Computed values

compound & system & functional & remark & ZPE-uncorrected reaction energy (electronic energies only) [eV] & Gibbs reaction energy at 200 °C, all gases at 1 bar each [eV] & Gibbs reaction energy at 300 °C, all gases at 1 bar each [eV] & Gibbs reaction energy at 400 °C, all gases at 1 bar each [eV] \\
\hline
reaction Al(N(CH3)2)3(g) + Rh(CH2CHCH2)(CO)2(g) → RhAl(s) + CH3CHCH2(g) + HN(CH3)2(g) + 2 CH3NCH2(g) + 2 CO(g) & - & rev-vdW-DF2 & this method missed its lab check, putting depositions too far uphill & 1.65 & -1.53 & -2.14 & -2.74 \\
the reaction Ni(PF3)4(g) + Si2H6(g) → NiSi2(s) + 4 PF3(g) + 3 H2(g) & - & rev-vdW-DF2 & this method missed its lab check, putting depositions too far uphill & 0.36 & -3.14 & -3.79 & -4.44 \\
the reaction 3/2 Zn(C2H5)2(g) + RuOF4(g) → Ru(s) + 3/2 ZnF2(g) + 1/2 CF2O(g) + 5/2 C2H6(g) + 1/2 CO(g) & - & optB88-vdW//rev-vdW-DF2 & this method missed its lab check, putting depositions too far uphill & -5.02 & -6.53 & -6.83 & -7.12 \\
reaction IrCp(CO)2(g) + 1/2 CH3CH2OH(g) → Ir(s) + CpH(g) + 1/2 CH3CHO(g) + 2 CO(g) & - & rev-vdW-DF2 & this method missed its lab check, putting depositions too far uphill & 1.61 & 0.03 & -0.26 & -0.55 \\
reaction Pt(CH3)2(CO)2(g) + 1/2 Si2H6(g) → PtSi(s) + 2 CO(g) + 3/2 H2(g) + 2 CH3(g) & - & optB88-vdW//rev-vdW-DF2 & this method missed its lab check, putting depositions too far uphill & 2.60 & -0.22 & -0.73 & -1.23 \\
reaction MoCl5(g) + 13/2 Si2Cl6(g) → MoSi2(s) + 11 SiCl4(g) & - & optB88-vdW//rev-vdW-DF2 & this method missed its lab check, putting depositions too far uphill & -4.25 & -5.96 & -6.26 & -6.55 \\
reaction RhCl(PF3)2(g) + 1/3 Al(CH3)3(g) → Rh(s) + 1/3 AlCl3(g) + 2 PF3(g) + 1/2 C2H6(g) & - & RPBE//rev-vdW-DF2 & this method missed its lab check, putting depositions too far uphill & -1.16 & -2.15 & -2.34 & -2.52 \\
reaction Co(acac)3(g) + 1/2 Si2H6(g) → CoSi(s) + 9/4 CH3CHCHC(CH3)O(g) + 15/4 CO(g) + 3 H2(g) & acac: acetylacetonate & r2SCAN+rVV10//rev-vdW-DF2 & this method missed its lab check, putting depositions too far uphill & 6.25 & -0.04 & -1.19 & -2.33 \\
reaction 7/2 RhSi(s) + [RhCl(PF3)2]2(g) → 7/3 Rh2P(s) + 5/6 RhP2(s) + 2 SiClF3(g) + 3/2 SiF4(g) & - & r2SCAN+rVV10//rev-vdW-DF2 & this method missed its lab check, putting depositions too far uphill & -11.07 & -12.83 & -13.17 & -13.49 \\
reaction 9 AlH3(N(CH3)3)(g) + Co2(CO)8(g) → Co2Al9(s) + 9 N(CH3)3(g) + 8 CO(g) + 27/2 H2(g) & - & RPBE//rev-vdW-DF2 & this method missed its lab check, putting depositions too far uphill & 0.05 & -13.25 & -15.81 & -18.37 \\
reaction 5 Al(CH3CH(CH2)CH3)3(g) + 2 Co(CO)3(NO)(g) → Co2Al5(s) + 15 CH3C(CH2)CH3(g) + 6 CO(g) + 15/2 H2(g) + 2 NO(g) & - & optB88-vdW//rev-vdW-DF2 & this method missed its lab check, putting depositions too far uphill & 15.33 & -3.34 & -6.69 & -10.04 \\
reaction 9/2 Mo3Si(s) + Mo(CO)6(g) → 1/2 Mo5Si3(s) + 6 Mo2C(s) + 3 SiO2(s) & - & rev-vdW-DF2 & this method missed its lab check, putting depositions too far uphill & -16.12 & -14.36 & -13.98 & -13.60 \\
the reaction 3 Ir(EtCp)(cod)(g) + 5 SiH2Cl2(g) → Ir3Si5(s) + 3 cyclo[C(CHCH3)CHCHCHCH](g) + 3 CHCCCH(g) + 6 C2H2(g) + 21/2 H2(g) + 10 HCl(g) & cod: 1,5-cyclooctadiene & optB88-vdW//rev-vdW-DF2 & this method missed its lab check, putting depositions too far uphill & 34.29 & 13.21 & 9.52 & 5.79 \\
reaction NbCl$_5$(gas) + 13/4 SiH$_2$Cl$_2$(gas) ⟶ NbSi$_2$(solid) + 5/4 SiCl$_4$(gas) + 13/2 HCl(gas) & - & rev-vdW-DF2 & this method missed its lab check, putting depositions too far uphill & 2.72 & 0.79 & 0.42 & 0.04 \\
reaction CoCp(CO)2(g) + 1/2 H2(g) → Co(s) + CpH(g) + 2 CO(g) & - & optB88-vdW//rev-vdW-DF2 & this method missed its lab check, putting depositions too far uphill & 1.67 & 0.52 & 0.28 & 0.06 \\
reaction RuH2(PF3)4(g) + 3/2 [Al(CH3)2Cl]2(g) + 1/2 H2(g) → RuAl(s) + 2 Al(CH3)3(g) + 4 PF3(g) + 3 HCl(g) & - & optB88-vdW//rev-vdW-DF2 & this method missed its lab check, putting depositions too far uphill & 6.66 & 1.80 & 0.87 & -0.04 \\